First-principles data

| formula | space group | case | method | result |
|---|---|---|---|---|
| Si | Fd3̄m | cleavage fracture on a (111) plane decorated with Te_Si substitutional defects, 1.95 Te per nm² or 1 per 4 primitive cells of the plane, neutral cell, cut between atomic planes 2.36 Å apart, with Te on the relaxed surface after cleaving | DFT-r2SCAN | Bader charge of Te -0.51 e; shortest Te-Si distance 2.617 Å; height of Te above the outermost host atom -0.03 Å |
| Sb₂Te₃ | R3̄m | tetradymite structure | r2SCAN+rVV10 | Bader charge of Te (on the site beside 3 Sb) -0.34 e; Bader charge of Sb (on the site beside 6 Te) 0.59 e; Bader charge of Te (on the site beside 6 Sb) -0.49 e |
| Al | Fm3̄m | cleavage fracture on a (111) plane decorated with Te_Al substitutional defects, 3.63 Te per nm² or 1 per 4 primitive cells of the plane, neutral cell, cut between atomic planes 2.30 Å apart, with Te on the relaxed surface after cleaving | DFT-r2SCAN | Bader charge of Te -1.22 e; shortest Te-Al distance 2.698 Å; height of Te above the outermost host atom 1.40 Å |
| ZnSe | F-43m | Te on Se's site at the coherent twin boundary on (111), a rotation twin, charge 0 | DFT-r2SCAN | Bader charge of Te (on the site nearest the fault plane) -0.61 e; distance from Te to its nearest atom (on the site nearest the fault plane) 2.591 Å; Bader charge of Te (far from the fault) -0.61 e; distance from Te to its nearest atom (far from the fault) 2.591 Å; relaxation volume (far from the fault) 10.9 Å³ |
| AlP | F4̄3m | Te substituting for P at an intrinsic stacking fault (ISF) on (111), charge +1 | r2SCAN (VASP) | Bader charge of Te (on the site nearest the fault plane) -1.4 e; shortest Te-Al distance (on the site nearest the fault plane) 2.654 Å; displacement of Te off its site (on the site nearest the fault plane) 0.01 Å; Bader charge of Te (far from the fault) -1.4 e; shortest Te-Al distance (far from the fault) 2.649 Å; displacement of Te off its site (far from the fault) 0.00 Å |
| Ru | P6₃/mmc | substitutional Te on the Ru site at the maximum of the generalized stacking fault energy (GSFE) curve for 1/3[11̄00] slip on the (0001) plane | DFT-r2SCAN | Bader charge of Te (on the site nearest the fault plane) 0.10 e; distance from Te to its nearest atom (on the site nearest the fault plane) 2.685 Å; Bader charge of Te (far from the fault) 0.16 e; distance from Te to its nearest atom (far from the fault) 2.709 Å; relaxation volume (far from the fault) 6.1 Å³ |
| Ag | Fm3̄m | Te substituting for Ag at an intrinsic stacking fault (ISF) on (111) | r2SCAN (VASP) | Bader charge of Te (on the site nearest the fault plane) -0.2 e; shortest Te-Ag distance (on the site nearest the fault plane) 2.974 Å; displacement of Te off its site (on the site nearest the fault plane) 0.01 Å; Bader charge of Te (far from the fault) -0.2 e; shortest Te-Ag distance (far from the fault) 2.972 Å; displacement of Te off its site (far from the fault) 0.00 Å |